{"compound": "tetragonal SrPdPtAl2", "space_group": "P4/nmm", "method": "DFT-r2SCAN", "mean atoms-in-molecules (AIM) charge on Sr [e]": 1.41, "mean atoms-in-molecules (AIM) charge on Pd [e]": -1.67, "mean atoms-in-molecules (AIM) charge on Pt [e]": -3.07, "mean atoms-in-molecules (AIM) charge on Al [e]": 1.67}
{"compound": "hexagonal LaPdZn", "space_group": "P63/mmc", "method": "DFT-r2SCAN", "average volume per atom [Å^3/atom]": 22.5}
{"compound": "HfVPt6", "space_group": "P4/mmm", "method": "DFT-r2SCAN", "plasma energy [eV]": 3.18, "rms band velocity at the Fermi level [×10⁵ m/s]": 3.62, "ρλ [×10⁻¹⁶ Ω m²]": 19.1, "ħω_p,min [eV]": 3.11, "plasma frequency along the direction where it is highest [eV]": 3.21, "ρλ product along the best axis [×10⁻¹⁶ Ω m²]": 18.8}
{"compound": "FrRb2F3", "space_group": "Immm", "method": "DFT-HSE06", "computed minimum direct energy gap [eV]": 6.69, "computed E_g^SOC [eV]": 6.45, "computed minimum direct band gap with spin-orbit coupling [eV]": 6.48}
{"compound": "tetragonal Ca2PtZn3Ge4", "space_group": "P-4m2", "method": "DFT-r2SCAN", "resistivity × MFP, worst axis [×10⁻¹⁶ Ω m²]": 24.3}
{"compound": "tetragonal Rb2PtO2", "space_group": "I4/mmm", "method": "r2SCAN shifted to the HSE06 gap", "photon energy at which the direct absorption coefficient reaches 1 μm⁻¹ [eV]": 2.99, "computed onset energy in excess of the band gap E_g [eV]": 0.11, "photon energy at which the direct absorption coefficient reaches 10 μm⁻¹ [eV]": 4.45, "direct absorption coefficient at 589 nm [per μm]": 0.00, "ideal solar conversion efficiency of a 0.5 micron thick PV cell without phonon-assisted absorption [%]": 2.4}
{"compound": "β-hafnium nitride iodide", "method": "r2SCAN+rVV10 shifted to the HSE06 gap", "static index of refraction (electronic only)": 2.57, "high-frequency dielectric constant ε_∞": 6.59, "real part of the complex refractive index at 589 nm": 2.70, "long-wavelength refractive-index anisotropy": 0.034, "birefringence at 589 nm": 0.019, "photon energy at which the direct absorption coefficient reaches 1 μm⁻¹ [eV]": 3.19}
{"compound": "tetragonal K2Sc2As2O", "space_group": "I4/mmm", "method": "DFT-r2SCAN", "ΔE_hull [meV atom⁻¹]": 3, "cohesive energy [eV per atom]": 4.34, "calculated density [g/cm³]": 3.44}